Simulation summary

When GaMn₃N (P4/mmm) ((001) in-plane biaxial strain of -3%) is calculated with PBEsol (remark: not the ground state), the D(E) averaged from about 0.4 eV below to about 0.4 eV above E_F is 0.929 states/eV per atom, the maximum local spin moment is 1.174 μ_B, the energy relative to the unstrained structure is 31.57 meV per atom and the mean in-plane stress (negative in compression) is -17.08 GPa. Experiment gives unstrained GaMn3N (cubic, Pm-3m) an ordered moment of 2.34 μB (for Mn, 4.2 K).
We ran PET-OMat-S (machine-learned potential) on PbCdSSe (R3m) and found that its mean atomic volume is 25.3 Å³ per atom.
When MgTaNbO6 (P-421m) (-3.6% biaxial strain in the (001) plane, other dimensions held) is calculated with PBE0@PBE, the computed minimum direct band gap is 5.425 eV.
When Ti3TaNb4Ru8 (P4mm) is calculated with PET-OMat-S (machine-learned potential), the wavenumber of the lowest-lying optical phonon at the Brillouin zone centre (negative if imaginary) is 32.58 1/cm.
We ran PBEsol on ordered ScIn₀.₅Ga₀.₅O₃ (R3) (biaxially strained by -2.25% in the (0001) plane, cell otherwise fixed) and found that its mean in-plane stress (negative in compression) is -12.10 GPa.
When CuTi (P-6m2) (pressure: 7.5 GPa) is calculated with PBEsol, the unit-cell parameter a is 2.594 angstrom, the c is 4.471 angstrom, the mass density is 7.103 g/cm3 and the average nearest-neighbour interatomic distance is 2.594 angstrom. Experimentally, CuTi (amorphous) at ambient pressure has a density of 6.25 g/cm³.
We ran SevenNet-l3i5 (machine-learned potential) on Ti4Mo2AlSn (R-3m) and found that its mean atomic volume is 16.3 Å³ per atom.
When ordered PbHf₀.₅Ti₀.₅O₃ (P4mm) is calculated with PBEsol+U, the mean atomic volume is 13.4 Å³ per atom.